Simulation summary

crystal; symmetry; case; theory; remark; result
diffusion of Cl along the Rh(111)–α-quartz SiO2(0001) coincidence boundary, SiO2 being O-terminated; -; coincidence-site match of 13:4 surface cells, θ = 13.9°, SiO2 strain -1.5%, -1.5%; DFT (r2SCAN); "this method missed its lab check; an idealized interface"; energy of substitutional Cl relative to the lowest-energy Cl configuration there 0.33 eV
bare Cu(110); -; ordered monolayer of the amine C6H7N (R-NH2 → RNH2*, R = phenyl), 4.46 molecules per nm², 2 per cell; rev-vdW-DF2; not checked against measurements; bare-substrate work function 4.73 eV
otherwise Cl-terminated Ge(001)-(2×1); -; "reaction GeH2(g) → GeH2* (addition to dangling bonds; the Ge atom bridges the two sites) at the two atoms of one dimer (bare Ge and bare Ge), A = 2.56 nm² per surface cell"; r²SCAN+rVV10; -; "d_Ge–Ge in the final state (FS), shorter of two bonds formed 2.43 Å; larger of the two new Ge–Ge bond distances in the product structure 2.43 Å"
O vacancy near the interface of the (001) face of monoclinic HfO2 on amorphous SiO2; -; 6.0 Å into the amorphous SiO2 from interface 1, total charge 0, reaction: Si-Si + NH3 → Si-NH2 + H-Si; HISS; "one path at one site in one model; not checked against measurements"; "energy of the initial state with respect to the neutral site plus free NH3 0.18 eV; apparent reaction barrier measured from the isolated neutral site and gaseous NH3 2.30 eV; final-state energy on the reaction path, measured from the unreacted neutral site and isolated NH3 -0.15 eV"
single Zr adatom on clean NiSi(010) (Pnma setting with b as the shortest axis); -; -; r²SCAN+rVV10; "this method missed its lab check on barriers; the adatom is metastable, as it's lower once it enters or rearranges the surface; it may sink or react before it hops; the thin slab distorts; the surface is metastable, as it has a lower form"; hopping diffusion barrier E_hop along the lowest-barrier direction 1.790 eV
one Mo atom on free-standing monolayer graphene with a pore from four removed atoms (one C and its three nearest neighbours) edged by 6 atoms each bearing one H; -; at the saddle point for penetration through the sheet; r²SCAN+rVV10; -; shortest molybdenum–hydrogen distance 2.13 Å
Hf1 O4 Zr1; Pc, #7; Y_Zr–W_Hf complex, ordered alloy, lowest-energy configuration for each charge state; hybrid DFT (HSE06); "the supercell may bias an open shell's anisotropy; not checked against measurements"; "algebraically smallest eigenvalue of Pij, the elastic dipole tensor, in the 0 charge state (positive if the crystal expands) 1.2 eV; intermediate principal elastic dipole component, charge 0 (sign convention: positive = expansive) 2.3 eV; largest eigenvalue of the defect force-dipole tensor at charge 0 (positive when the defect expands the lattice) 5.7 eV"
β-Si3N4(0001) with 6.0 OH and 6.0 NH per nm²; -; "etch step (*N)2SiF2 + HCl(g) → (*N)SiClF2 + *NH (HCl breaking the Si-N back bond; once the site has reacted with 1 HF; the site also has a dative bond to *NH2), 1.50 nm² cell"; RPBE//r²SCAN+rVV10; "not checked against measurements; other bonds change too; the surface is metastable, as it has a lower form"; energy of reaction from isolated reactants to product at the most favorable site sampled -1.22 eV
wurtzite AlN; P63mc; Hf on Al's site next to Hf on Al's site, charge 0, spin 1, about Cs symmetry, nucleus: Al with 4 N at 1.88 to 1.91 Å, 3.04 Å from the atom with the most spin; PBEsol on HSE06 geometries; the ground state is unsure; "²⁷Al quadrupolar coupling constant 2.89 MHz; N↑ − N↓ in the atom's Voronoi cell 0.085 electrons"
hydroxylated m-HfO2(001) surface at a bridging OH coverage of 7.6 nm⁻²; -; "band of the antisymmetric Hf-O stretch of OH bonded to two Hf (3 modes per cell) at the reacting site before the step O-H* + (O)2HfCl2* → (O)3HfCl* + HCl (earlier: HfCl4 binds at O-H and loses Cl as HCl, then the grafted group loses Cl as HCl to another O-H; one surface proton had also moved), in-plane cell area of 1.1 nm²"; rev-vdW-DF2; "not checked against measurements; less sure, as it couples to atoms that were held"; per-cell infrared absorption intensity for light polarized normal to the surface 29 km/mol
polar orthorhombic (Pca21) HfO2 with Y on 12.5% of the cation sites and W on 6.25% of the cation sites; -; 0 GPa, Hf26Y4W2O64 quasirandom supercell, single configuration; hybrid DFT (HSE06); not checked against measurements; theoretical band gap (counting any defect levels) 3.93 eV
initially clean Ru(0001) surface with Cl at a coverage of 4.0 × 10¹⁴ cm⁻²; -; recoil ejection of RuCl from the surface, kick along the outward normal to the group fragment of 1 Ru and 1 Cl as a whole with ligands that it shared with its neighbours, which has 9 Ru-Ru and 2 Cl-Ru bonds to the surface and whose Ru lies 1.95 Å below the highest atom, 0.76 nm² cell at 0 K; DFT (r2SCAN); -; "mean Ru-Ru bond length between it and the surface before the kick 2.66 Å; mean Cl–Ru anchoring bond length, pre-kick 2.48 Å; initial Ru-Cl bond length within the group 2.50 Å; net charge of the group from Bader analysis before the impulse -0.37 e; initial Bader charge of the Ru recoil atom 0.09 e; avg. Bader charge (bonded Ru neighbors, pre-kick) 0.06 e"
a-InGaZnO (In:Ga:Zn = 3:2:1); -; "H atom (neighbours Ga at 1.76 Å (which has 4 O), In at 1.84 Å (5 O); nearest O at 2.30 and 2.33 Å) at an O vacancy with one H 3.4 Å away (charge 0; as H on metal; the missing O was bonded to 2 In and 2 Ga; the metals nearest to the vacant site are Ga at 1.9 Å, In at 2.0 Å, Zn at 2.2 Å, Ga at 2.9 Å and Zn at 3.7 Å)"; DFT (r2SCAN); "a learned potential made the glass; this form is never the stable one in HSE06"; atomic s spin population ρs in the PAW sphere 0.007 electrons
N1 V1; P-6m2, #187; Li impurity, chemical-potential range limited by precipitation of the pure elements or by vacancies forming spontaneously, without other compounds as competing phases; optB86b-vdW on r²SCAN geometries; "not checked against measurements; this route is in doubt"; "V-rich equilibrium activation enthalpy of interstitial diffusion, with its most stable site as the zero of energy 3.87 eV; N-rich equilibrium activation enthalpy of interstitial diffusion, with its most stable site as the zero of energy 6.61 eV"
in-plane Al diffusion along the coincidence interface between Rh(111) and Si-terminated 3C-SiC(111); -; coincidence-site match of 4:3 surface cells, θ = 30°, SiC strain 0.7%, 0.7%; DFT-PBEsol; "the same calculation in r2SCAN missed its lab check; an idealized interface"; E_seg relative to the most stable bulk Rh site (negative = bound) -0.08 eV
surface reaction CHCNH_ads → CCNH_ads + H_ads on single-crystal Pt(111); -; -; rev-vdW-DF2; not checked against measurements; reaction energy at infinite separation of the adsorbed species 0.13 eV
a Ga vacancy near the interface of Al2O3 on GaN(0001); -; 0.8 Å into the GaN from interface 1, the Ga face, (0001), of GaN against Al2O3; DFT (r2SCAN); "one site in one model; the defect moves or rebonds away from this site; includes a wider rearrangement of the stack; the same calculation in HSE06 missed its lab check"; "E(+3/+2) − EV, with EV of GaN 0.94 eV; E(+2/-1) − EV, with EV of GaN 1.02 eV; E(+2/-2) − EV, with EV of GaN 1.06 eV"
SnS-type SnSiSSe monolayer in which Si and Se sit on the upper side and Sn and S on the lower side; -; initialized with a polar distortion and relaxed; DFT (LDA); "not checked against measurements; another form is lower than the polar one"; "valence-band maximum (VBM) vs. vacuum above the slab -4.695 eV; conduction band minimum relative to the top vacuum level -4.140 eV"
ZnSe (space group F-43m) doped with N to 1.4×10²¹ cm⁻³ (6.25% substitution of Se); -; without spin-orbit coupling, periodic arrangement of neutral dopant atoms, undoped bulk r2SCAN cell dimensions; DFT (r2SCAN); the same calculation in HSE06 missed its lab check; "blue shift of the absorption edge 0.160 eV; hole optical mass 0.772 mₑ; unscreened free-carrier plasma energy 1.57 eV"
one gallium atom adsorbed on a 1T-phase ZrS2 monolayer; -; -; transition-state theory on rev-vdW-DF2 with r²SCAN+rVV10's prefactor; the same calculation in r2SCAN+rVV10 missed its lab check on barriers; "hopping rate per path in the easiest direction at 25 °C 1.2e+10 s⁻¹; hopping rate per path in the easiest direction at 100 °C 3.2e+10 s⁻¹"
(001)-oriented ferroelectric KNbO3 film (P4mm) sandwiched between short-circuited nickel-terminated NiAl(001) electrodes; -; film 16 cation planes thick, bottom/top terminal layers NbO2/KO, CsCl-type NiAl electrodes adopting the film's in-plane lattice parameter, abrupt, single-domain, polarization directed toward the upper interface, layer count begins at the interface the polarization points away from; r²SCAN+rVV10; not checked against measurements; "local cation–anion polar displacement normal to the interface at cation plane 13 0.15 Å; local cation–anion polar displacement normal to the interface at cation plane 14 0.08 Å; local cation–anion polar displacement normal to the interface at cation plane 15 0.16 Å; local cation–anion polar displacement normal to the interface at cation plane 16 -0.18 Å"
pristine W(110); -; "Ti atom (in Cl3Ti; bonded to 3 Cl, and to 4 W of the surface) of the adsorbed product of the step TiCl4 → TiCl3* + Cl*, surface coverage 0.88 nm⁻²"; r²SCAN on r²SCAN+rVV10 geometries; the product may have lower forms; "net Bader charge of the titanium atom in the ground state 1.54 e; Bader charge on Ti in the core-hole state, including the charge of the hole 1.16 e; adsorbate Bader electron gain in the core-hole state (overstates charge transfer) 1.27"
a-InGaZnO (In:Ga:Zn = 1:1:4); -; "O atom (bonded to 1 Ga and 2 Zn; 2.59 Å from the defect) at an O vacancy holding one H (charge -1; as H on metal; the missing O was bonded to 1 In and 2 Zn; nearest metals Zn at 1.6 Å, Zn at 1.8 Å, In at 1.8 Å, Zn at 2.8 Å and In at 2.9 Å)"; LAK on r²SCAN geometries; "such values missed their lab check; a learned potential made the glass; metals trap two of the electrons, and in HSE06 such forms are almost never as stable as charge +1"; ¹⁷O QCC (C_Q) 3.93 MHz
Ga1 In1 O4 Zn1; P2/m, #10; F_i–F_i complex, cation-ordered structure, total magnetic moment 1 μB for q = -1 and 0 μB for q = -2, metastable configuration at q = -2; r²SCAN + one-dimensional multiphonon theory with HSE06 coupling; "one charge is never the lowest (negative U); from an extrapolated curve; other routes probably dominate; near or past the s-wave limit, so it only shows fast capture; such values missed their lab check badly, and real capture can be far faster"; direct nonradiative multiphonon hole capture cross section at T = 300 K, initial charge state -2 2.6e-14 cm²